We ran DFT-r2SCAN on TiMnCo3SnSb in R3m and found that its calculated energy band gap is 0.00 eV. We ran HSE06+D3 on the Sr-Mg-Zn-Bi compound SrMgZnBi2 in No. 156 and found that its calculated energy band gap is 0.22 eV. When cobalt oxide (Co9O10) in No. 5 is calculated with r2SCAN+U, the calculated energy band gap is 1.14 eV. When YGeB in P-6m2 is calculated with DFT-r2SCAN, the calculated energy band gap is 0.00 eV.